Computed values

* InGaZnO₄ in the amorphous state, O vacancy holding two H (charge +1; as two H on metals; the missing O was bonded to 2 In, 1 Ga and 1 Zn; nearest metals Ga at 2.1 Å, In at 2.2 Å, Zn at 2.3 Å, In at 2.5 Å and Zn at 3.2 Å): HSE06 on r2SCAN geometries (remark: not checked against measurements; a learned potential made the glass; the structure isn't a minimum in HSE06; this form is never the stable one in HSE06) rms EPR linewidth ΔB_rms (whole pattern, In, Ga and H hyperfine structure) 17.4 mT, standard deviation of the full EPR spectrum due to In, Ga and H hyperfine splittings excluding the largest-contributing nucleus 8.5 mT, spin-density participation ratio normalised to a cell of about 170 atoms 0.034